Computed values

| Compound | Symmetry | System | Theory | Remark | Result |
|---|---|---|---|---|---|
| monoclinic AlGa5As3Sb3 | Pm | Fe substituting for Ga (Fe_Ga) (site 3 of 5), 1 in 10 | DFT-HSE06 | doubtful: a missing or small moment may come from starting with too little spin, or none | total spin magnetic moment of the cell 3 Bohr magnetons; highest spin magnetic moment among all atomic sites 3.143 Bohr magnetons |
| ZrV2O7 | Pa-3 | La substituting for Zr, 1 in 4 | MS0 | - | total spin magnetic moment of the cell 1 Bohr magnetons; highest spin magnetic moment among all atomic sites 0.053 Bohr magnetons |
| Mg5SSe4 | Immm | As substituting for S, 1 in 7 | AM05 | - | total spin magnetic moment of the cell 1.001 Bohr magnetons; highest spin magnetic moment among all atomic sites 0.252 Bohr magnetons |
| HfTi3VN5 | Cm | neutral Ti vacancy (site 3 of 3), 30-atom cell | HISS | doubtful: the cells may be in different spin or electronic states, so their differences needn't come from the stated change | total spin magnetic moment of the cell 2.28 Bohr magnetons |
| orthorhombic ScNaP2S6 | Fdd2 | Ge substituting for P (Ge_P), 25% Ge | DFT-PBEsol | doubtful | total spin magnetic moment of the cell 0.333 Bohr magnetons; highest spin magnetic moment among all atomic sites 0.048 Bohr magnetons |
| hexagonal Y2O3 | P-3m1 | H substituting for O (H_O) (6-fold site), 3.7% H | r²SCAN+rVV10 | - | total spin magnetic moment of the cell 1 Bohr magnetons; highest spin magnetic moment among all atomic sites 0.098 Bohr magnetons |
| hexagonal In2RaP2 | P63/mmc | neutral interstitial In (In_i), 30-atom cell | DFT-PBEsol | doubtful | total spin magnetic moment of the cell 0.304 Bohr magnetons; highest spin magnetic moment among all atomic sites 0.006 Bohr magnetons |
| rhombohedral ordered Mg0.5Hg0.5S | R-3m | Sb substituting for S (Sb_S), 1 in 14 | AK13 | - | total spin magnetic moment of the cell 0.996 Bohr magnetons; highest spin magnetic moment among all atomic sites 0.337 Bohr magnetons |
| ramsdellite TiO2 | - | H substituting for O (H_O) (site 2 of 2), 1 in 16 | DFT-PBEsol | - | total spin magnetic moment of the cell 0.995 Bohr magnetons; highest spin magnetic moment among all atomic sites 0.208 Bohr magnetons |
| monoclinic CrPS4 | C2/m | Sb substituting for P (Sb_P), 1 in 6 | r²SCAN+rVV10 | - | total spin magnetic moment of the cell 18 Bohr magnetons; highest spin magnetic moment among all atomic sites 2.852 Bohr magnetons |
| Li2ScRhO4 | P2/m | Cd substituting for Li (site 2 of 2), 1 in 8 | LDA+U | doubtful | total spin magnetic moment of the cell 0.011 Bohr magnetons; highest spin magnetic moment among all atomic sites 0.002 Bohr magnetons |
| hexagonal WMnN2 | P63/mmc | Mo substituting for W (Mo_W), 1 in 8 | HSEsol | - | total spin magnetic moment of the cell 39.26 Bohr magnetons; highest spin magnetic moment among all atomic sites 4.053 Bohr magnetons |
| tetragonal ordered Hf0.5Zr0.5O2 | I41md | Ta substituting for Hf (Ta_Hf), 1 in 4 | DFT-r2SCAN | - | total spin magnetic moment of the cell 1 Bohr magnetons; highest spin magnetic moment among all atomic sites 0.465 Bohr magnetons |
| trigonal Cd3MgSe2Te2 | P3m1 | neutral Mg-site vacancy (V_Mg) (next to 3 Se and 1 Te), 48-atom cell | DFT-PBEsol | doubtful: the moment doesn't fit the electron count, so bands are partly filled on this k-mesh | total spin magnetic moment of the cell 1.111 Bohr magnetons; highest spin magnetic moment among all atomic sites 0.137 Bohr magnetons |
| Bi2Ge3O9 | P63/m | Fe substituting for Ge, 1 in 6 | DFT-PBEsol | - | total spin magnetic moment of the cell 4 Bohr magnetons; highest spin magnetic moment among all atomic sites 2.808 Bohr magnetons |
| chalcopyrite AlAgS2 | - | Ti substituting for Al (Ti_Al), 1 in 8 | DFT-PBEsol | - | total spin magnetic moment of the cell 0.999 Bohr magnetons; highest spin magnetic moment among all atomic sites 0.787 Bohr magnetons |
| orthorhombic CdCu2SiS4 | Pmn21 | Zr substituting for Cu (Zr_Cu), 12.5% Zr | vdW-DF-cx | - | total spin magnetic moment of the cell 0.940 Bohr magnetons; highest spin magnetic moment among all atomic sites 0.601 Bohr magnetons |
| rhombohedral Zn3CdBe3S7 | R3m | neutral Be-site vacancy (V_Be) (site 1 of 3), 42-atom cell | r²SCAN+D4 | doubtful: the moment doesn't fit the electron count, so bands are partly filled on this k-mesh | total spin magnetic moment of the cell 1.749 Bohr magnetons; highest spin magnetic moment among all atomic sites 0.246 Bohr magnetons |
| trigonal ordered In0.5Ga0.5Se | P3m1 | Br substituting for Se (Br_Se) (site 4 of 4), 1 in 16 | DFT (LDA) | doubtful: the moment doesn't fit the electron count, so bands are partly filled on this k-mesh | total spin magnetic moment of the cell 0.555 Bohr magnetons; highest spin magnetic moment among all atomic sites 0.031 Bohr magnetons |
| orthorhombic Al2SiO5 | Pnnm | Cr substituting for Si (Cr_Si), 1 in 4 | DFT-PBEsol | - | total spin magnetic moment of the cell 2 Bohr magnetons; highest spin magnetic moment among all atomic sites 1.575 Bohr magnetons |
| In8P3As5 | R3m | neutral In vacancy (site 5 of 8), 48-atom cell | r²SCAN+D4 | doubtful: the moment doesn't fit the electron count, so bands are partly filled on this k-mesh | total spin magnetic moment of the cell 1.952 Bohr magnetons; highest spin magnetic moment among all atomic sites 0.420 Bohr magnetons |
| KC | I41/acd | P substituting for C, 1 in 16 | r²SCAN+D4 | - | total spin magnetic moment of the cell 1 Bohr magnetons; highest spin magnetic moment among all atomic sites 0.240 Bohr magnetons |
| trigonal TlGeVCl6 | P312 | neutral Li interstitial (Li_i), 27-atom cell | DFT-PBEsol | - | total spin magnetic moment of the cell 7 Bohr magnetons; highest spin magnetic moment among all atomic sites 2.048 Bohr magnetons |
| tetragonal CrBaS2 | P4/nmm | Fe substituting for Cr (Fe_Cr), 1 in 8 | r²SCAN+rVV10 | - | total spin magnetic moment of the cell 0.000 Bohr magnetons; highest spin magnetic moment among all atomic sites 3.384 Bohr magnetons |